At the r²SCAN level, gold rhodium tin selenide (AuRhSnSe3) (Cmcm) shows a product of resistivity and electron mean free path along the least favourable axis of 62.3 ×10⁻¹⁶ Ω m². According to r²SCAN, Ca1 N1 Ni1 P1 (P4/nmm) has a product of resistivity and electron mean free path along the least favourable axis of 65.4 ×10⁻¹⁶ Ω m². According to r2SCAN+rVV10, Tl4AgPu3S8 (R-3m) has a product of resistivity and electron mean free path along the least favourable axis of 158 ×10⁻¹⁶ Ω m² and a degree of transport spin polarisation of 100 %. At the r²SCAN level, intermetallic Fe2Pd3Pt4 (C2/m) shows a product of resistivity and electron mean free path along the least favourable axis of 14.0 ×10⁻¹⁶ Ω m² and a degree of transport spin polarisation of 48 %. At the r²SCAN level, intermetallic Y3Rh8Bi (R3m) shows a product of resistivity and electron mean free path along the least favourable axis of 21.0 ×10⁻¹⁶ Ω m². According to r²SCAN, intermetallic Sr3Rh4Al12 (P6_3/mmc) has a product of resistivity and electron mean free path along the least favourable axis of 79.5 ×10⁻¹⁶ Ω m². According to r²SCAN, scandium iron silicide (ScFeSi) (I4/mmm) has a product of resistivity and electron mean free path along the least favourable axis of 16.2 ×10⁻¹⁶ Ω m² and a degree of transport spin polarisation of -16 %. At the r²SCAN level, intermetallic Y2Mn3Al (R-3m) shows a product of resistivity and electron mean free path along the least favourable axis of 38.1 ×10⁻¹⁶ Ω m². According to r²SCAN, Pd5Sb2Te2 (C2/m) has a product of resistivity and electron mean free path along the least favourable axis of 32.3 ×10⁻¹⁶ Ω m². At the r²SCAN level, intermetallic Sr2Ca3Ga4 (P2_1/c) shows a product of resistivity and electron mean free path along the least favourable axis of 58.9 ×10⁻¹⁶ Ω m². At the r²SCAN level, Pt6AlGe (I-42m) shows a product of resistivity and electron mean free path along the least favourable axis of 20.4 ×10⁻¹⁶ Ω m². According to r²SCAN, intermetallic La2Mg4CoRh (Amm2) has a product of resistivity and electron mean free path along the least favourable axis of 30.5 ×10⁻¹⁶ Ω m² and a degree of transport spin polarisation of 11 %. At the r²SCAN level, Ta4MnGe (P4/mcc) shows a product of resistivity and electron mean free path along the least favourable axis of 32.9 ×10⁻¹⁶ Ω m². At the r²SCAN level, intermetallic CaY2Zn (P4/mmm) shows a product of resistivity and electron mean free path along the least favourable axis of 67.2 ×10⁻¹⁶ Ω m². According to r²SCAN, intermetallic Ni8PdPt6 (C2/m) has a product of resistivity and electron mean free path along the least favourable axis of 12.4 ×10⁻¹⁶ Ω m² and a degree of transport spin polarisation of 52 %. According to r²SCAN, magnesium nickel iridium silicide (Mg2Ni3IrSi4) (P-4m2) has a product of resistivity and electron mean free path along the least favourable axis of 30.4 ×10⁻¹⁶ Ω m². According to r²SCAN, intermetallic CaMg2Sn2 (I4/mmm) has a product of resistivity and electron mean free path along the least favourable axis of 36.0 ×10⁻¹⁶ Ω m². At the r²SCAN level, intermetallic W3Fe (Cmmm) shows a product of resistivity and electron mean free path along the least favourable axis of 26.8 ×10⁻¹⁶ Ω m². According to r²SCAN, strontium carbide (SrC8) (Fddd) has a product of resistivity and electron mean free path along the least favourable axis of 90.7 ×10⁻¹⁶ Ω m². At the r²SCAN level, intermetallic Y4CuZn3 (P4/mmm) shows a product of resistivity and electron mean free path along the least favourable axis of 16.7 ×10⁻¹⁶ Ω m². At the r²SCAN level, intermetallic LaInAl (Pnma) shows a product of resistivity and electron mean free path along the least favourable axis of 30.8 ×10⁻¹⁶ Ω m² and a degree of transport spin polarisation of 12 %. At the r²SCAN level, nickel silicide (Ni6Si5) (P2_1/m) shows a product of resistivity and electron mean free path along the least favourable axis of 129 ×10⁻¹⁶ Ω m². According to r²SCAN, barium rhodium palladium antimonide (Ba2Rh3PdSb4) (P-4m2) has a product of resistivity and electron mean free path along the least favourable axis of 43.1 ×10⁻¹⁶ Ω m². According to r²SCAN, intermetallic La8Mg2In (C2/m) has a product of resistivity and electron mean free path along the least favourable axis of 32.7 ×10⁻¹⁶ Ω m². According to r²SCAN, intermetallic Sr3Ca4Au4 (Immm) has a product of resistivity and electron mean free path along the least favourable axis of 26.0 ×10⁻¹⁶ Ω m². According to r²SCAN, C2 Ge1 V4 (Cmcm) has a product of resistivity and electron mean free path along the least favourable axis of 19.3 ×10⁻¹⁶ Ω m². According to r²SCAN, intermetallic Y2Pd5Cu5 (Pmmm) has a product of resistivity and electron mean free path along the least favourable axis of 19.3 ×10⁻¹⁶ Ω m². At the r²SCAN level, intermetallic La5MgGa4 (P4/mmm) shows a product of resistivity and electron mean free path along the least favourable axis of 35.8 ×10⁻¹⁶ Ω m². According to r²SCAN, titanium aluminum nitride (Ti3AlN) (Cmcm) has a product of resistivity and electron mean free path along the least favourable axis of 50.1 ×10⁻¹⁶ Ω m². At the r²SCAN level, Ca3ZrNb2N6 (C2/m) shows a product of resistivity and electron mean free path along the least favourable axis of 21.7 ×10⁻¹⁶ Ω m². According to r²SCAN, Ti2CuBi3 (P-4m2) has a product of resistivity and electron mean free path along the least favourable axis of 56.6 ×10⁻¹⁶ Ω m² and a degree of transport spin polarisation of -10 %. At the r²SCAN level, calcium lanthanum palladium silicide (CaLaPd5Si2) (P4/mmm) shows a product of resistivity and electron mean free path along the least favourable axis of 23.7 ×10⁻¹⁶ Ω m².